Computed values

formula; system; functional; remark; decadic logarithm of the gas permeability coefficient in mol·m⁻¹·s⁻¹·Pa⁻¹ for that cell at infinite dilution and 25 °C
SiO2 in non-crystalline form; one H2O molecule, at the migration bottleneck of one glass model, inside a ring with 8 Si and 8 O members, centred 2.16 Å from the nearest atom before gas insertion, tightest contact 2.00 Å from guest H to host O; transition-state theory on r2SCAN+rVV10; "this method missed its lab check on average over such films; a learned potential made the glass; may hold only below about 10^5 Pa; uncertain by an order of magnitude or more; a real film may be far more permeable"; -18.6